At the ωB97M-V//ωB97X-D3(BJ) level, gaseous In(NEtMe)3 (name: tris(ethylmethylamido)indium) shows an In 5p weight in the excess-electron MO of the relaxed anion of 38 %, an In 5s weight in the excess-electron MO of the relaxed anion of 24 %, a N 2p weight in the excess-electron MO of the relaxed anion of 24 %, a H 1s weight in the excess-electron MO of the relaxed anion of 5 % and an RMS radius of the excess-electron orbital in the relaxed anion of 2.3 Å.
At the ωB97M-V//ωB97X-D3(BJ) level, gaseous InMe(PH3) (name: methyl(phosphine)indium) (remark: more diffuse functions might bind the anion more) shows an In 5p weight in the excess-electron MO of the relaxed anion of 89 %, a H 1s weight in the excess-electron MO of the relaxed anion of 6 % and an RMS radius of the excess-electron orbital in the relaxed anion of 2.9 Å.
At the ωB97M-V//ωB97X-D3(BJ) level, gaseous InH(OtBu) (name: (tert-butoxo)hydridoindium) shows an In 5p weight in the excess-electron MO of the relaxed anion of 41 %, an In 5s weight in the excess-electron MO of the relaxed anion of 30 %, a H 1s weight in the excess-electron MO of the relaxed anion of 22 % and an RMS radius of the excess-electron orbital in the relaxed anion of 2.1 Å.
According to ωB97M-V//ωB97X-D3(BJ), gaseous InMe(Me-amd) (name: (N,N'-dimethylacetamidinato)(methyl)indium) has an In 5p weight in the excess-electron MO of the relaxed anion of 34 %, an In 5s weight in the excess-electron MO of the relaxed anion of 34 %, a C 2p weight in the excess-electron MO of the relaxed anion of 19 % and an RMS radius of the excess-electron orbital in the relaxed anion of 2.2 Å.